Simulation summary

r2SCAN+rVV10 predicts that a neutral vacancy on the Co sublattice (V_Co) in BiCo2GaNb2 (space group I-42d) (relative to the pure elements, supercell of 24 atoms) has an E_form of 2.44 eV.
vdW-DF-C09 gives Ag4Au2MgPd (space group Fmmm) a D(E) averaged from about 0.4 eV below to about 0.4 eV above EF of 0.324 states/eV per atom.
vdW-DF-C09 predicts that the (11-20) surface plane of CoIn2NiSb2 (space group R3m) (6.5-Å-thick slab) has a work function φ of 4.38 eV.
MACE-MPA-0 (machine-learned potential) gives Co6Ir6MoTa2W (space group Imm2) a compression modulus of 296 GPa.
DFT-PBEsol gives the (1 0 0) surface plane of Pb5SSe4 (space group I4/m) (9.6-Å-thick slab) an electron affinity of 3.73 eV.
r2SCAN+D3(BJ) gives F substituting for O (site 2 of 3) in GeS2O8 (space group C2/m) (1 in 24) a net spin magnetisation per cell of 1 Bohr magnetons and a largest atomic spin magnetic moment of 0.271 Bohr magnetons.
SOGGA gives Ge substituting for Si in Ba3Ga4Si2 (space group C2/m) (1 in 6) a D(E) averaged from about 0.4 eV below to about 0.4 eV above EF of 0.504 states/eV per atom.
PBEsol+DMFT gives HfMn2Nb (space group P4/mmm) a theoretical band gap of 0.00 eV.
SCAN+rVV10 gives the (1 0 0) surface plane of Rh3Sn (space group I4/mmm) (7.9-Å-thick slab) a theoretical band gap of 0.00 eV.
r2SCAN+D3(BJ)-ATM gives a neutral V vacancy in V2Te3 (space group R-3c) (30-atom cell) a D(E) averaged from about 0.4 eV below to about 0.4 eV above EF of 0.769 states/eV per atom, a spin polarization near EF of 1.17 %, a net spin magnetisation per cell of 1.893 Bohr magnetons and a largest atomic spin magnetic moment of 2.196 Bohr magnetons.
r2SCAN+D3(BJ)-ATM gives the (0 0 1) surface plane of ullmannite-type BiIrSe (12.6-Å-thick slab) a theoretical band gap of 0.33 eV.
DFT-PBEsol gives the (1 0 0) surface plane of Cu7Pd3 (space group C2/m) (19.3-Å-thick slab) a D(E) averaged from about 0.2 eV below to about 0.2 eV above EF of 0.325 states/eV per atom.
HSE06+D3(BJ) predicts that Bi5SbS3Te6 (space group Cm) has an average electron effective mass of 0.35 m0.
PBEsol+DMFT gives BaO3Pd (space group P63mc) a largest local d moment surviving at long times in the paramagnet of 0.043 Bohr magnetons and a maximum equal-time d-shell moment of 1.110 Bohr magnetons.
SCAN+rVV10 gives Hg3Se4Zn (space group I-42m) an atomic volume of 27.0 A^3/atom.
hybrid DFT (HSE06) predicts that the (0 0 1) surface plane of Co4Sn6Y (space group I-42m) (9.3-Å-thick slab) (remark: doubtful: it includes the strain energy of another functional's geometry) has a γ_surf of 1.21 J/m^2.
DFT-PBEsol gives CrO6ScSr3 (space group R-3c) (remark: not the ground state) a largest atomic spin magnetic moment of 2.368 Bohr magnetons.
DFT-PBEsol gives IrOTi3 (space group Cmcm) an atomic volume of 13.1 A^3/atom.
DFT-PBEsol gives As substituting for Se (As_Se) (site 1 of 2) in Cd4SSe3 (space group Pmn21) (1 in every 12 substituted) an energy of substitution of 2.14 eV.
HISS+SOC predicts that the (1 0 1) surface plane of AgCa5 (space group P4/mmm) (11.0-Å-thick slab) has a theoretical band gap of 0.00 eV.
hybrid DFT (HSE06) gives Y4Ni6TlInGe8 (space group I-42m) an E_form of -0.60 eV/atom.
DFT (r2SCAN) gives BiGa2Ge (space group I-42d) an E_form of 0.06 eV/atom.
DFT (r2SCAN) gives a neutral vacancy on the Ga sublattice (V_Ga) (site 1 of 2) in Ga2RaSe6Si (space group P1) (relative to the pure elements, supercell of 30 atoms) an E_form of 3.61 eV.
vdW-DF3-opt1 gives the (0 1 0) surface plane of Au5GaSc6 (space group Cmmm) (7.1-Å-thick slab) (remark: doubtful: it includes the strain energy of another functional's geometry) a γ_surf of 1.33 J/m^2.